Simulation summary

formula & space group & system & experimental value & theory & remark & highest phonon wavenumber at q = 0 (without LO–TO splitting) [cm⁻¹] \\
\hline
SnSi2 & C2/m & - & - & PET-OMAD-S (machine-learned potential) & without LO-TO splitting & 482 \\
AuGaTe$_2$ & P1 & under biaxial strain of -1% in the (001) plane & - & r²SCAN+D3(BJ) & without LO-TO splitting & 244 \\
ordered HfS$_{1.25}$Te$_{0.75}$ & Pm & +0.8% [100] uniaxial strain & - & r²SCAN+D3(BJ) & without LO-TO splitting & 316 \\
half-Heusler HfPtGe & - & - & - & r2SCAN meta-GGA & without LO-TO splitting & 182 \\
Cu$_2$Ga$_2$STe$_3$ & C2 & under +3.6% shear between [100] and [010] & - & DFT (PBEsol) & without LO-TO splitting & 310 \\
RbMgZnBO$_3$Br$_2$ & R3 & at the lattice parameters of KMgZnBO$_3$Br$_2$ & - & HSE06 hybrid DFT & without LO-TO splitting & 1292 \\
L12 MnZn3 & Pm-3m & - & - & DFT-LDA & not the ground state; doubtful; without LO-TO splitting & 265 \\
La$_2$PtAu & Amm2 & - & - & DFT (PBEsol) & without LO-TO splitting & 129 \\
stannite Cu$_2$CdSiTe$_4$ & I$\bar{4}$2m & +3% (110) biaxial strain, out-of-plane dimension fixed & - & SevenNet-l3i5+D3(BJ) (machine-learned potential) & without LO-TO splitting & 325 \\
ScNbP$_2$ & R$\bar{3}$m & - & - & MACE-MPA-0 (machine-learned potential) & without LO-TO splitting & 350 \\
ordered W$_{0.75}$Mo$_{0.25}$C & Pmm2 & - & - & DFT (PBEsol) & without LO-TO splitting & 751 \\
MoPt & Pmma & under +1.2% shear between [010] and [001] & - & DFT (PBEsol) & without LO-TO splitting & 227 \\
Pb$_3$MgSeTe$_3$ & Amm2 & - & - & PET-OMAD-S (machine-learned potential) & without LO-TO splitting & 180 \\
Cs$_2$SrZnBr$_6$ & Fm$\bar{3}$m & - & - & CAM-B3LYP & without LO-TO splitting & 176 \\
tetragonal YNbO$_4$ & I4$_1$/a & under biaxial strain of +0.8% in the (001) plane & unstrained YNbO4 (M fergusonite (monoclinic), C2/c): highest zone-centre phonon 832 cm⁻¹ (Raman-active modes only, Raman spectroscopy) & DFT (PBEsol) & without LO-TO splitting & 779 \\
CuAgGa2Br8 & C2 & at 3 GPa & - & r2SCAN meta-GGA & without LO-TO splitting & 284 \\
NiCuSn$_4$ & P4/mmm & - & - & HSE06 hybrid DFT & without LO-TO splitting & 169 \\
HfGeSi$_2$O$_8$ & Immm & - & - & PET-OMAD-S (machine-learned potential) & without LO-TO splitting & 907 \\
InGaNAs & R3m & - & - & r2SCAN meta-GGA & without LO-TO splitting & 574 \\
ordered ScSe$_{0.5}$Te$_{0.5}$ & R$\bar{3}$m & - & - & r2SCAN meta-GGA & without LO-TO splitting & 245 \\
BaCa$_2$SeO$_6$ & R$\bar{3}$ & under biaxial strain of -1% in the (0001) plane & - & PET-OMat-S (machine-learned potential) & without LO-TO splitting & 650 \\
CuGa$_3$P$_2$Te$_2$ & P$\bar{4}$m2 & - & - & PET-MAD-S 1.6 (machine-learned potential) & without LO-TO splitting & 349 \\
MgZr$_2$Rh & P4mm & at 4.5 GPa & - & MACE-MPA-0 (machine-learned potential) & without LO-TO splitting & 259 \\
PdCuIn$_2$ & Fm$\bar{3}$m & - & - & MACE-MPA-0 (machine-learned potential) & without LO-TO splitting & 128 \\